At the ωB97X-D3(BJ) level, gaseous V(CF3)Cl3 (name: trichloro(trifluoromethyl)vanadium) shows a V-C internuclear distance of 2.054 Å, a shortest distance from the central vanadium atom to a ligand chlorine atom of 2.105 Å, a longest V(center)–Cl(ligand) distance of 2.123 Å, a θ$_{min}$(C–V–Cl) of 99 °, a maximum C-V-Cl angle of 103 ° and a smallest Cl–V–Cl valence angle of 111 °.
According to ωB97X-D3(BJ), gaseous VMe (name: methylvanadium) has a V-C internuclear distance of 2.095 Å.
According to ωB97X-D3(BJ), gaseous VMe4⁻ (triplet, anion of: tetramethylvanadium) has a V–C distance (center to ligand) of 2.114 Å, a smallest C–V–C valence angle of 109 ° and a maximum C-V-C angle of 110 °.
According to PBE0-D3(BJ), gaseous V(nPr)Cl3 has a V-C bond distance, center to ligand of 1.969 Å, a min. d(V-Cl) (central atom–ligand) of 2.146 Å, a largest V-Cl separation between central V and a ligand Cl of 2.166 Å, an intrinsic atomic orbital charge on the central V of 1.19 e and a Bader charge of the central V atom of 1.79 e.
At the ωB97X-D3(BJ) level, gaseous VMe2 (name: dimethylvanadium) shows a V–C distance (center to ligand) of 2.080 Å and a C-V-C bond angle of 125 °.
According to ωB97X-D3(BJ), gaseous VMe2⁻ (quintet, anion of: dimethylvanadium) has a V–C distance (center to ligand) of 2.163 Å and a C-V-C bond angle of 122 °.
At the PBE0-D3(BJ) level, gaseous [VMe4]2 (remark: a ground state's spin is unsure) shows a V-C bond distance, center to ligand of 2.006 Å, an intrinsic atomic orbital charge on the central V of 1.33 e, a Bader charge of the central V atom of 1.74 e and a M···M distance (M = central atom) of 4.957 Å.